Simulation summary

Calculations on the reaction Si-O + HF → Si-F + H-O of one molecule with one Si-O bond in a-Y2Si2O7 (at one 1.57 Å bond between the attacked Si (bonded to 4 O) and the leaving O (bonded to 1 Si and 2 Y, at 125° and 140° to the bond), selected for its low transition state) with PBE0-D3(BJ) on r2SCAN+rVV10 geometries (remark: a learned potential made the glass) yield a calculated band gap at Γ of the host cell before the molecule is added of 6.71 eV and a calculated band gap E_g of the simulation cell (Γ point, pre-reactive complex) of 6.66 eV.
With PBE0-D3(BJ) on r2SCAN+rVV10 geometries, we obtain for the reaction Ta-N + HBr → Ta-Br + H-N of one molecule with one Ta-N bond in amorphous Ta3N5 (at one 2 Å bond picked for a low transition state, with the attacked Ta bonded to 5 N, and the leaving N to 3 Ta at angles of 113° and 137° to the bond) (remark: a learned potential made the glass) a calculated band gap at Γ of the host cell before the molecule is added of 3.08 eV.
With r2SCAN+rVV10, we obtain for the reaction Zr-O + HBr → Zr-Br + H-O of one molecule with one Zr-O bond in a-ZrO2 (single typical site: bond length 2.05 Å, Zr under attack with 7 O neighbors, departing O with 3 Zr neighbors and angles to the bond of 98° and 140°) (remark: a learned potential made the glass) a calculated band gap at Γ of the host cell before the molecule is added of 4.07 eV.
Calculations on the reaction Ge-Ge + H2S → Ge-SH + H-Ge of one molecule with one Ge-Ge bond in a-GeSe (chosen typical bond 2.6 Å, attacked Ge 3×Se + 1×Ge, leaving Ge 2×Se + 1×Ge at 94°, 103° to the bond) with PBE0-D3(BJ) on r2SCAN+rVV10 geometries (remark: a learned potential made the glass; the attacked bond doesn't fully break) yield a calculated E_g(Γ) at the transition state of 1.97 eV and a calculated cell bandgap at the Γ point after the reaction of 1.86 eV.
With PBE0-D3(BJ) on r2SCAN+rVV10 geometries, we obtain for the reaction Ge-Se + H2S → Ge-SH + H-Se of one molecule with one Ge-Se bond in a-GeSe2 (at one 2.39 Å bond picked as typical, with the attacked Ge bonded to 4 Se, and the leaving Se to 1 Se and 1 Ge at an angle of 102° to the bond) (remark: a learned potential made the glass) a calculated band gap at Γ of the host cell before the molecule is added of 2.39 eV, a calculated band gap E_g of the simulation cell (Γ point, pre-reactive complex) of 2.36 eV and a calculated cell bandgap at the Γ point after the reaction of 2.44 eV.
Calculations on the reaction Zn-O + H2 → Zn-H + H-O of one molecule with one Zn-O bond in amorphous InGaZnO4 (at one 1.97 Å bond picked for a low transition state, with the attacked Zn bonded to 4 O, and the leaving O to 2 Zn and 2 In at angles of 84°, 113° and 166° to the bond) with r2SCAN+rVV10 (remark: a learned potential made the glass; reducing the cations instead may be far more favourable) yield a calculated E_g(Γ) at the transition state of 1.61 eV and a calculated cell bandgap at the Γ point after the reaction of 1.22 eV.
Calculations on the reaction Na-O + HF → Na-F + H-O of one molecule with one Na-O bond in a-Na2Si2O5 (for one 2.55 Å bond chosen for a low-energy transition state, attacked Na bonded to 5 O, leaving O bonded to 1 Si and 3 Na at 84°, 89° and 161° to that bond) with r2SCAN+rVV10 (remark: a learned potential made the glass) yield a calculated band gap at Γ of the host cell before the molecule is added of 4.21 eV.
Calculations on the reaction Si-O + H2 → Si-H + H-O of one molecule with one Si-O bond in amorphous Zn2SiO4 (at one 1.6 Å bond picked as typical, with the attacked Si bonded to 4 O, and the leaving O to 1 Si and 2 Zn at angles of 96° and 149° to the bond) with PBE0-D3(BJ) on r2SCAN+rVV10 geometries (remark: a learned potential made the glass) yield a calculated band gap at Γ of the host cell before the molecule is added of 4.85 eV and a calculated band gap E_g of the simulation cell (Γ point, pre-reactive complex) of 4.90 eV.